Calculated properties

a mean-field microkinetic model on r²SCAN+rVV10//rev-vdW-DF2 (worse than guessing on published processes) gives thermal atomic layer deposition of Co on Co(0001) from CoH(PF3)4 and O3, with CoH(PF3)4 dosed first (doses: 10 Pa for 2 s then 100 Pa for 10 s, with 5 s purges) (remark: this model missed its lab check; no growth of Co, with solid Co3O4 favoured; that may be false, as this functional puts deposition too far uphill) a net Co GPC at 100 °C of 0.00 atoms/nm².

PBEsol ΔSCF on HSE06 geometries predicts that an O atom (bonded to 1 Si at 1.60 Å and 1 Hf at 2.00 Å with an angle of 127°; 2.9 Å from the defect's centre; 1.2 Å into the amorphous SiO2 from the interface) at an O vacancy with added N (charge -1; 0.8 Å into the orthorhombic Hf0.5Zr0.5O2 from the interface) in a stack of orthorhombic Hf0.5Zr0.5O2(100)/amorphous SiO2 stack (remark: atoms' shifts narrowly missed their lab check; one small model of the interface; the alloy is an ordered stand-in) has an O 1s BE shift vs. the same atom without the defect of -0.26 eV, an O 1s chemical shift due to initial-state effects, relative to the same atom in the defect-free system of -0.26 eV and a core-hole screening contribution to the O 1s shift with respect to the same atom in the absence of the defect of 0.00 eV.

r2SCAN gives the scandium–lithium complex (Sc_{Ga}–Li_{i}) in gallium(III) nitride (charge +1, atom: Li with 3 N at 1.90 to 1.94 Å and 6 Ga at 2.29 to 2.42 Å, part of the defect) a Li Bader charge q (ground state) of 0.80 e.

r²SCAN+rVV10 gives the etch reaction ScF3(s) + 2 iPrOH(g) → ScF(OiPr)2(g) + 2 HF(g) of bulk ScF3 crystal (Pm-3m) a net reaction energy per atom removed of 4.78 eV.